[GGA-PBEsol] BaNi₃ (space group R3̄m): calculated E_gap = 0.00 eV
[PET-MAD-S 1.6 (machine-learned potential)] ordered Zn₀.₂₅Cd₀.₇₅Se₀.₂₅Te₀.₇₅ (space group Amm2): compression modulus = 42 GPa
[HSEsol] ordered SnSe₀.₇₅Te₀.₂₅, freestanding sheet: calculated E_gap = 0.92 eV
[GGA-PBEsol] Cr₃NiAl₄ (space group P4/mmm): net spin moment = 0.94 Bohr magnetons per atom
[LDA] Sr₂AgAuBi₂ (space group P4̄m2), +1% axial strain in the [100] direction: density of states within about 0.2 eV of the Fermi energy = 0.108 states/eV per atom
[GGA-PBEsol] CuAg₂Se (space group C2/m): heat of formation = 0.02 eV atom⁻¹
[r2SCAN+D3(BJ)] C₆H₈I₄Hg₂N₂ (space group P1̄), at 4 GPa: cell length a = 4.126 angstrom, b = 7.684 angstrom, unit-cell parameter c = 10.52 angstrom, theoretical density = 5.291 g/cm³, avg. NN distance r_NN = 1.563 angstrom, minimum first-shell coordination distance d_min of C = 1.083 angstrom
[GGA-PBEsol] CoPd₄Zn (space group P4/mmm): compression modulus = 193 GPa
[mTASK] SnGeSi2O8 (space group Pm): m_e* = 0.39 mₑ
[GGA-PBEsol] Ta2TiWCo8 (space group P-4m2), at 8 GPa: density of states within about 0.4 eV of the Fermi energy = 1.421 states/eV per atom, spin polarization near E_F = -5.30 %, largest local magnetic moment (spin contribution) = 0.182 μ_B
[r²SCAN] MgMn₂Hg₂Te₅ (space group Cm): average Mn-site bond length (4 nearest neighbors) = 2.747 angstrom
[PET-OMAD-S (machine-learned potential)] Ag12CuIn3 (space group P4/mmm), +1.2% uniaxial strain along [110]: total energy per atom referenced to zero strain = 0.542 meV atom⁻¹, uniaxial stress σ (positive in tension) = 0.854 GPa
[PET-MAD-S 1.6 (machine-learned potential)] Mg₅ZnSSe₅ (space group R3): heat of formation = -1.40 eV atom⁻¹
[GGA-PBEsol] Sr₂CdGeN (space group P2₁/m), (001) in-plane biaxial strain of -2%: average volume per atom = 23.6 Å³/atom
[HSE] LaSc6GaN8 (space group C2/m): calculated minimum direct band gap = 0.665 eV
[PET-OMat-S (machine-learned potential)] Cu2AuInTiSe4 (space group P-42m) (remark: without LO-TO splitting): highest optical phonon frequency at Γ = 327 cm⁻¹